Within DFT-r2SCAN, a LaMg2Pd(130) slab (Cmcm) is found to have a work function φ of 3.37 eV.

BiInTe (Pnma) was studied in DFT-r2SCAN, where its heat of formation equals -0.33 eV per atom.

PdAsS (P213) was studied in DFT-r2SCAN, where its heat of formation equals -0.41 eV per atom.

Zr12V12BC17 (C2/m) (no spin) was studied in DFT-r2SCAN, where its average volume per atom equals 12.5 Å^3/atom.

Within DFT-PBEsol, an interstitial B atom (B_i) in Ni5Si2 (Cccm) is found to have a binding energy (BE) of one additional B atom of 0.22 eV, an effective volume of one added boron atom of 5.9 Å3 and a net cell magnetic moment change ΔM for one added B atom of 0.00 Bohr magnetons.

A vanadium-for-W substitution in MoSe8W3 (P-6m2) was studied in r2SCAN+rVV10, against HSE06's band edges, where its acceptor level above the VBM equals 0.31 eV, its ionization energy of the deepest defect level, measured from the nearer band edge equals 0.31 eV, its defect emission peak energy equals 1.10 eV and its defect capture barrier E_b (classical) equals 30.52 eV.

Within r2SCAN+rVV10, AsNaS2 (R-3) is found to have a magnetic moment of 0.00 μB per atom.

Within DFT-r2SCAN, MnFeCo2 (Fm-3m) is found to have a heat of formation of -0.20 eV per atom.

rucklidgeite (Bi2PbTe4) was studied in r2SCAN+rVV10, where its average volume per atom equals 34.6 Å^3/atom.

NiO8Ta2Zn2 (C2/c) was studied in r2SCAN+U, where its incompressibility equals 156 GPa.

Within DFT-r2SCAN, a MgZn2-type Al2Hf(0001) slab is found to have an adsorption energy of the undissociated H2O molecule with the r²SCAN meta-GGA of -1.10 eV.

BiIn2Sb (I-42d) was studied in r2SCAN+rVV10, where its elongation of the equilibrium morphology equals 1.01, its degree of flatness of the equilibrium particle shape equals 1, its surface energy weighted by Wulff facet area fractions equals 0.50 J m-2, its energy of formation for a particle 5 nanometres in size equals 0.026 eV per atom, its Wulff shape sphericity Ψ equals 0.94 and its relative area of the {001} form in the equilibrium morphology equals 1.3 %.

Au2Sc2Sn (P4/mbm) was studied in DFT-r2SCAN, where its heat of formation equals -0.81 eV per atom.

An interstitial Ag atom (Ag_i) in Ruddlesden-Popper Ba2O4Zr (I4/mmm) was studied in the study of a defect in DD-RSH-CAM (with r2SCAN's lattice and size correction), where its donor ionisation energy E_C − E_D calculated with DD-RSH-CAM equals 1.07 eV, its E_A − E_VBM of the defect (DD-RSH-CAM) equals 4.88 eV and its depth of the deepest CTL from the closest band edge (DD-RSH-CAM functional) equals 1.34 eV.

Within a constant relaxation time in r2SCAN with spin-orbit coupling, telluronevskite (Bi3Se2Te) (P-3m1) (temperature: 300) is found to have a Seebeck coefficient α (no doping, 300 K) of -20 μV/K.

Within DFT-HSE06, rock-salt PbSe (Fm-3m) is found to have a computed minimum vertical gap between the valence and conduction bands of 0.72 eV. Experiment gives PbSe (Fm-3m) a smallest direct gap of 0.29 eV (rocksalt, 300 K, direct).

Within DFT-r2SCAN, Mn3Co4Ge (I4/mmm) is found to have an elongation of the equilibrium morphology of 1, a degree of flatness of the equilibrium particle shape of 1.03, a fraction of the Wulff shape covered by the predominant {hkl} family of 20 %, a surface energy weighted by Wulff facet area fractions of 2.21 J m-2, an energy of formation for a particle 5 nanometres in size of 0.003 eV per atom and a Wulff shape sphericity Ψ of 0.96.

CaH2O2-II was studied in r2SCAN+U ΔSCF, scaled to measurement, where its estimated E_abs (Ce³⁺, lowest 4f→5d) equals 3.60 eV.

BrIIn (C2) was studied in r2SCAN+rVV10, where its rigidity modulus equals 3 GPa and its Young's modulus E equals 9 GPa.

an Al5Co6Mn(131) slab (Cmmm) was studied in DFT-r2SCAN, where its work function φ equals 4.33 eV.

AgRh2Zn3 (Cmmm) was studied in r2SCAN+rVV10, where its magnetic moment equals 0.00 μB per atom.

NiO16Zn15 (Cm) was studied in r2SCANh, where its heat of formation equals -1.63 eV per atom.

Within RPBE, a Ba3O9Ru2Zr(10-11) slab (P63/mmc) is found to have a DFT-RPBE adsorption energy E_ads of H of -0.84 eV, an E_ads of CH3 (RPBE) of -0.40 eV and a difference in adsorption energy (H minus CH3) calculated with the RPBE functional of -0.43 eV.

AlNi4Sc (Cmmm) was studied in DFT-r2SCAN, where its volumetric mass density equals 6.53 g cm⁻³, its cohesive energy E_c equals 4.84 eV per atom and its DOS at E_F equals 0.51 per eV per atom.

The (001) surface of NbNiB2 (Pnma) (no spin) was studied in DFT-r2SCAN, where its surface formation energy equals 2.87 J m-2.

Within r2SCAN+rVV10, interstitial Ag in Na2CdGe2Se6 (Cc) is found to have an effective volume of one added silver atom of 10.9 Å3 and a net cell magnetic moment change ΔM for one added Ag atom of 0.00 Bohr magnetons.

Ba3GeO (Pnma) was studied in DFT-HSE06, where its average volume per atom equals 31.1 Å^3/atom.

a Ca2CrNbO6(10-1) slab (P21/c) was studied in DFT-r2SCAN, where its surface formation energy equals 1.52 J m-2.

CdMgO4Zn2 (Pm) was studied in DFT-r2SCAN, where its computed minimum vertical gap between the valence and conduction bands equals 1.22 eV.

Within DFT-PBEsol, BNb5Si3 (P63/mcm) is found to have a volumetric mass density of 7.11 g cm⁻³, an energy relative to competing phases of -7 meV per atom and a DOS at E_F of 0.49 per eV per atom.

An interstitial He atom (He_i) in GeSi3 (P-4m2) was studied in DFT-r2SCAN, where its binding energy (BE) of one additional He atom equals -1.07 eV, its effective volume of one added helium atom equals 4.3 Å3 and its net cell magnetic moment change ΔM for one added He atom equals 0.00 Bohr magnetons.

BKLi2O3 (Pmmn) (element: Li) was studied in DFT-r2SCAN, where its V(pristine) − V(with one vacancy) for the most weakly bound Li atom equals -2.8 Å3 and its net magnetic moment of the cell with one Li atom removed relative to the pristine cell equals 1 Bohr magnetons.